DFT results

Crystal & Space group & System & Method & Result \\
\hline
pyrochlore Lu2Ti2O7 & Fd-3m & +1% uniaxial strain along [001], other dimensions held & PET-OMAD-S+D3(BJ) (machine-learned potential) & E_strained − E_unstrained 1.612 meV/atom; axial stress under uniaxial loading (tensile positive) 4.523 GPa \\
Sr₃AuN & Pm3̄m & - & optB88-vdW & incompressibility 46 GPa \\
Hf₂SiGeO₈ & C222 & - & SevenNet-l3i5+D3(BJ) (machine-learned potential) & incompressibility 200 GPa \\
YLaO₃ & R32 & - & PBEsol & formation energy from the elements -3.49 eV/atom \\